Simulation summary

The etch step (*Ge)2(*SiH)GeH + HF(g) → (*Ge)(*SiH)GeHF + *GeH (HF breaking the Ge-Ge back bond) on Si0.5Ge0.5(100)-(2×1), with one H on each dimer atom (1.22 nm² cell) was studied in r²SCAN+rVV10 (remark: one random arrangement of the alloy), where its length of the new Ge-F bond in the product equals 1.76 Å and its length of the new Ge-H bond in the product equals 1.53 Å.

The etch step (*Ge)2(*GeH)GeH + HF(g) → (*Ge)(*GeH)GeHF + *GeH (HF breaking the Ge-Ge back bond) on hydrogen-passivated Ge(100)-2×1 surface with one hydrogen atom on each dimer atom (1.28 nm² supercell) was studied in r²SCAN+rVV10, where its length of the new Ge-F bond in the product equals 1.77 Å and its length of the new Ge-H bond in the product equals 1.53 Å.